compound  symmetry  theory  energy relative to the Cc structure [meV/atom]
rutile SnO2  P42/mnm  SCAN  -514.4